gaseous SiHMe(OEt)2, name: diethoxy(methyl)silane (DEMS)
functional: B2GP-PLYP-D3(BJ)//ωB97X-D3(BJ)
remark: not checked against measurements
vertical ionization energy: 10.36 eV
adiabatic ionisation energy: 9.34 eV